First-principles data

Cs2Tl2V2O7 [P-3m1, trigonal]; r²SCAN with spin-orbit coupling; band gap with spin-orbit coupling in r2SCAN: 2.67 eV